Simulation summary

compound & space group & method & remark & formation energy per atom [eV atom⁻¹] \\
\hline
Li2Fe3NbO8 (lithium iron niobium oxide) & No. 9 & PBE+U & - & -2.2 \\
RuCuAl intermetallic & No. 107 & DFT (PBEsol) & doubtful: it includes the strain energy of another functional's geometry & -0.1 \\
Fe2Ge2K2O7 & No. 8 & PBE+U & - & -1.9 \\
TiSiGe & Pnma & DFT (PBEsol) & - & -0.4 \\
WIrO4 (tungsten iridium oxide) & No. 113 & DFT (PBE) & doubtful: it includes the strain energy of another functional's geometry & -1.3 \\
Pb2SSe & P4/mmm & PET-MAD-S 1.6 (machine-learned potential) & doubtful: it includes the strain energy of another functional's geometry & -0.7 \\
Ag3Cu3Sn2 intermetallic & No. 38 & SevenNet-0 (machine-learned potential) & - & 0.0 \\
Pd2Au3Ag2Si3 & P2/m & PET-OMat-S (machine-learned potential) & - & -0.1 \\